Computed values

* monoclinic ZrO2, substitutional Al impurity at the Zr site paired with a substitutional Y impurity at the Zr site: hybrid DFT (HSE06) (remark: the host may rearrange around Al_Zr–Y_Zr(0)) total magnetization for charge state q = 0 0 μB
* cubic diamond (C), interstitial C: hybrid DFT (HSE06) total magnetization for charge state q = +1 1 μB, total magnetization for charge state q = -1 1 μB, total magnetization for charge state q = -2 0 μB
* β-Ga2O3 (C2/m, monoclinic), substitutional Hf impurity at the Ga site paired with a substitutional N impurity at the O site: hybrid DFT (HSE06) total magnetization for charge state q = +3 1 μB, total magnetization for charge state q = +2 0 μB, total magnetization for charge state q = +1 1 μB, total magnetization for charge state q = 0 0 μB
* HfSiO4 (I41/amd), N on O's site next to Si on Hf's site: hybrid DFT (HSE06) (remark: N_O–Si_Hf(+5) may not be converged) total magnetization for charge state q = +5 0 μB
* ordered Hf0.5Zr0.5O2 (Pc, monoclinic), Hf vacancy paired with an interstitial H atom, alloy with ordered site occupancy: hybrid DFT (HSE06) total magnetization for charge state q = -1 0 μB, total magnetization for charge state q = -3 0 μB
* C-type Y2O3, substitutional Ge impurity at the Y site paired with the Y vacancy: hybrid DFT (HSE06) (remark: Ge_Y–v_Y(+2) can rearrange into a lower defect; the host may rearrange around Ge_Y–v_Y(+2); a lower state of Ge_Y–v_Y(+2) may be missing) total magnetization for charge state q = +2 2 μB
* zinc-blende Si0.5Ge0.5, interstitial H atom, alloy with ordered site occupancy: hybrid DFT (HSE06) total magnetization for charge state q = +1 0 μB, total magnetization for charge state q = -1 0 μB
* zinc-blende CdTe, substitutional Na impurity at the Cd site paired with a substitutional Na impurity at the Cd site: hybrid DFT (HSE06) total magnetization for charge state q = -2 0 μB
* cubic Sc2O3 (Ia-3), N on O's site next to Zr on Sc's site: hybrid DFT (HSE06) total magnetization for charge state q = +3 1 μB, total magnetization for charge state q = +2 0 μB, total magnetization for charge state q = +1 1 μB, total magnetization for charge state q = 0 0 μB, total magnetization for charge state q = -2 0 μB
* 4H-SiC (P6_3mc, hexagonal), substitutional N impurity at the C site paired with the Si vacancy: hybrid DFT (HSE06) (remark: N_C–v_Si can rearrange into a lower defect) total magnetization for charge state q = +1 0 μB, total magnetization for charge state q = 0 1 μB, total magnetization for charge state q = -1 2 μB, total magnetization for charge state q = -2 1 μB, total magnetization for charge state q = -3 0 μB
* low quartz (SiO2), substitutional As impurity at the Si site paired with the Si vacancy: hybrid DFT (HSE06) (remark: As_Si–v_Si(-5) can rearrange into a lower defect; the host may rearrange around As_Si–v_Si(-5); As_Si–v_Si(-5) may not be converged) total magnetization for charge state q = -5 0 μB
* monoclinic HfO2 (P2_1/c, monoclinic), substitutional Ba impurity at the Hf site paired with a substitutional S impurity at the O site: hybrid DFT (HSE06) total magnetization for charge state q = +2 0 μB, total magnetization for charge state q = 0 0 μB, total magnetization for charge state q = -2 0 μB
* InGaZnO4 (P2/m), Ga on Zn's site next to W on In's site, an ordered alloy: hybrid DFT (HSE06) total magnetization for charge state q = +3 1 μB, total magnetization for charge state q = +2 2 μB
* wurtzite AlN (P6_3mc, hexagonal), substitutional Hf impurity at the Al site paired with interstitial N: hybrid DFT (HSE06) total magnetization for charge state q = +1 1 μB, total magnetization for charge state q = 0 0 μB, total magnetization for charge state q = -2 0 μB
* alpha-Al2O3 (R-3c), Ga on Al's site next to Mg on Al's site: hybrid DFT (HSE06) (remark: another spin is within 0.1 eV) total magnetization for charge state q = +2 3 μB
* ZnTe (F-43m), Cl on Te's site: hybrid DFT (HSE06) total magnetization for charge state q = +1 0 μB
* sinoite (Si2N2O), substitutional Al impurity at the Si site paired with antisite N on the O sublattice: hybrid DFT (HSE06) total magnetization for charge state q = 0 2 μB, total magnetization for charge state q = -1 1 μB, total magnetization for charge state q = -2 0 μB
* zinc-blende InP, substitutional C impurity at the P site paired with a substitutional S impurity at the P site: hybrid DFT (HSE06) total magnetization for charge state q = 0 0 μB
* hexagonal La2O3, substitutional Al impurity at the La site: hybrid DFT (HSE06) total magnetization for charge state q = +1 1 μB, total magnetization for charge state q = 0 0 μB, total magnetization for charge state q = -1 1 μB
* CuAu-I ordered In0.5Ga0.5As (P-4m2, tetragonal), substitutional Si impurity at the Ga site paired with an interstitial H atom, alloy with ordered site occupancy: hybrid DFT (HSE06) total magnetization for charge state q = 0 0 μB
* zinc-blende AlAs (F-43m), Si on Al's site next to a vacancy of Al: hybrid DFT (HSE06) (remark: Si_Al–v_Al can rearrange into a lower defect) total magnetization for charge state q = -1 1 μB, total magnetization for charge state q = -2 0 μB
* zinc-blende ZnS, substitutional Cl impurity at the S site paired with the S vacancy: hybrid DFT (HSE06) (remark: the host may rearrange around Cl_S–v_S(-1)) total magnetization for charge state q = -1 0 μB
* Cu2O (Pn-3m), Na on Cu's site next to Na on Cu's site: hybrid DFT (HSE06) total magnetization for charge state q = 0 0 μB
* zinc-blende GaAs (F-43m), O on As's site next to O on As's site: hybrid DFT (HSE06) (remark: the host may rearrange around O_As–O_As(0)) total magnetization for charge state q = 0 0 μB